* βII-trilithium vanadate, uniaxial strain ∥ [010]: -1.6%: SevenNet-0 (machine-learned potential) energy relative to the unstrained cell 0.638 meV/atom, uniaxial stress, positive in tension -1.131 GPa